First-principles data

Compound, Space group, Case, Method, Result
TiIr4Al3, I4/mmm, 193Ir Mössbauer spectrum, DFT-r2SCAN, quadrupolar splitting for Ir 1.80 mm/s; main component Vzz of the EFG tensor at Ir 11.6 ×10²¹ V/m²; ηQ(Ir) 0.19
SrPdAuZn, R3m, 197Au Mössbauer spectrum, DFT-r2SCAN, quadrupolar splitting for Au 2.42 mm/s; main component Vzz of the EFG tensor at Au 22.8 ×10²¹ V/m²; ηQ(Au) 0.00
AuCsS3, #15, 197Au Mössbauer spectroscopy, r2SCAN+rVV10, quadrupolar splitting for Au -5.96 mm/s; main component Vzz of the EFG tensor at Au -56.0 ×10²¹ V/m²; ηQ(Au) 0.15
Na2CoAuH6, P-3m1, 197Au Mössbauer spectrum, DFT-r2SCAN, quadrupolar splitting for Au -5.17 mm/s; main component Vzz of the EFG tensor at Au -48.8 ×10²¹ V/m²; ηQ(Au) 0.00